Computed values

With r2SCAN, we obtain for GaNb3O6 (P63/mcm) a net magnetic moment of 0.0 μB/atom. With r2SCAN, we obtain for LaCrTeO6 (P-31c) a net magnetic moment of 0.0 μB/atom. With r2SCAN, we obtain for Ni8Al15SiO32 (Cmm2) (remark: the magnetic order is undecided) a net magnetic moment of 0.1 μB/atom. With r²SCAN+rVV10, we obtain for NaLiAl3SbTe4 (P1) a net magnetic moment of 0.0 μB/atom. With r2SCAN, we obtain for HfWSi (Pnma) a net magnetic moment of 0.0 μB/atom. Calculations on CsV6Sn2Sb4 (C2/m) with r²SCAN+rVV10 yield a net magnetic moment of 0.0 μB/atom. With r2SCAN, we obtain for Rb2La2Ti3O10 (P21/c) a net magnetic moment of 0.0 μB/atom. With r²SCAN+U+rVV10, we obtain for TlNi2GeO3(AsO4) (P-3) a net magnetic moment of 0.0 μB/atom. Calculations on CaMg2Te3 (P63/mmc) with r2SCAN yield a net magnetic moment of 0.0 μB/atom. Calculations on CaTh(PO4)2 (Pnma) with HSE06 yield a net magnetic moment of 0.0 μB/atom. With r2SCAN, we obtain for ordered Mg0.25Cd0.75Te (Pmn21) a net magnetic moment of 0.0 μB/atom. With r²SCAN+rVV10, we obtain for KAl5Sb4Te2 (I-4m2) a net magnetic moment of 0.0 μB/atom. Calculations on CuTaF6 (R-3) with r2SCAN yield a net magnetic moment of 0.0 μB/atom. With r2SCAN, we obtain for ordered Ta4Se0.5S0.5 (P21/m) a net magnetic moment of 0.0 μB/atom. Calculations on Fe9Ge2As (P63/mmc) with r2SCAN yield a net magnetic moment of 2.0 μB/atom. Calculations on ordered Ga2Ge0.5Si0.5Te2 (P3m1) with r²SCAN+rVV10 yield a net magnetic moment of 0.0 μB/atom.